Calculated properties

Q: What does r2SCAN+rVV10 give for the etch step *AuCl2 + *Cl → AuCl3(g) (the Au is an adatom, and takes Cl from the terrace) on Au(111) with 5.2 Cl/nm² on the terrace (1.16 nm² surface cell) (remark: the saddle may be that of another motion)?
A: The Au-Cl distance at the transition state (a bond that the reaction forms) is 2.42 Å, the Au-Cl distance at the transition state (a bond that the reaction breaks) is 4.22 Å and the lower bound on the transition state's imaginary frequency is 35 cm-1.